Computed values

Rb2SrOs2O7 (I4/mmm) by r²SCAN -> m$_h$* (ab plane) 2.1 m0
Ag$_3$Pt (R$\bar{3}$m) by r²SCAN -> average Bader charge of Pt -0.25 e, average Bader charge of Ag 0.08 e